Calculated properties

compound, symmetry, system, functional, remark, surface energy σ [J/m^2]
rhombohedral MnTi₃Se₆, "R3̄, no. 148", (21̄1̄6) surface plane, DFT (r2SCAN), -, 0.4
tetragonal Ca₂Sb, "I4/mmm, no. 139", (1 0 1) surface plane, r²SCAN+rVV10, -, 0.8
orthorhombic Cu₂SnSeS₂, "Cmc2₁, no. 36", (0 1 0) surface plane, r²SCAN+rVV10, -, 0.5
triclinic CaH₄As₂O₈, "P1̄, no. 2", (1 1̄ 0) surface plane, r²SCAN+rVV10, -, 0.6
tetragonal TiAl₃, "I4/mmm, no. 139", (1 1 8) surface plane, DFT (r2SCAN), -, 1.6
orthorhombic Ca₄AsCl₅, "Cmmm, no. 65", (0 1 0) surface plane, DFT (r2SCAN), -, 0.2
tetragonal MnAl₃, "I4/mmm, no. 139", (1 1 0) surface plane, DFT (r2SCAN), -, 1.2
Ba3MoO6, P21/c, (001) surface, DFT (r2SCAN), -, 0.6
orthorhombic BaCo₅As₃, "Cmcm, no. 63", (1 1 2) surface plane, DFT (r2SCAN), -, 1.2
cubic ordered AlAs₀.₇₅P₀.₂₅, "P4̄3m, no. 215", (1 1 0) surface plane, DFT (r2SCAN), -, 0.9
monoclinic CaSc₄O₆, "C2/m, no. 12", (1 1 1̄) surface plane, DFT (r2SCAN), -, 0.9
orthorhombic Cu₂CdGeTe₂Se₂, "Fmm2, no. 42", (0 0 1) surface plane, DFT (r2SCAN), -, 0.3
monoclinic SF₆, -, (0 1 0) surface plane, r²SCAN+rVV10, -, 0.1
MgGeAs2, I-42d, (110) surface, DFT (r2SCAN), -, 0.7
monoclinic SnIrTe, "P2₁/c, no. 14", (0 0 1) surface plane, DFT (r2SCAN), -, 0.9
orthorhombic HoCoAl₂, "Cmcm, no. 63", "(0 4 1) surface plane, treated as non-magnetic", DFT (r2SCAN), -, 1.5
orthorhombic Zr₂Co₂Zn, "Immm, no. 71", (0 1 1) surface plane, DFT (r2SCAN), -, 2.1
rhombohedral Sr₃(BO₃)₂, "R3̄c, no. 167", (011̄5) surface plane, DFT (r2SCAN), -, 0.8
monoclinic Ni₂O(SO₄), "C2/m, no. 12", (2 0 1) surface plane, r²SCAN+U, perhaps lowered by a distortion, 0.6
hexagonal SrP, "P6̄2m, no. 189", (112̄0) surface plane, r²SCAN+rVV10, -, 0.8
Na2O, Fm-3m, (331) surface, DFT (r2SCAN), -, 0.6
rhombohedral Ba₃NiO₄, "R3̄, no. 148", (0001) surface plane, r²SCAN+U, may be polar, 0.8
rhombohedral Ca₂NF, "R3̄m, no. 166", (101̄7) surface plane, DFT (r2SCAN), -, 0.8
cubic Pb₃SiTe₄, "Pm3̄m, no. 221", (2 1 1) surface plane, r²SCAN+rVV10, perhaps lowered by a distortion, 0.3